First-principles data

Q: What does r2SCAN+rVV10 give for ordered In2Se2.5S0.5 (401) (C2/m) (terminated by a half layer of Se2S, with In beneath)?
A: The mean tensile surface stress (τ11 + τ22)/2 is 0.1 N/m.

Q: What does r²SCAN give for ordered Hf0.75Ti0.25O2 (010) (P-1) (terminated by 2 O, with 2 O and 2 Hf beneath, from the bulk band edges)?
A: The electron affinity is 4.27 eV.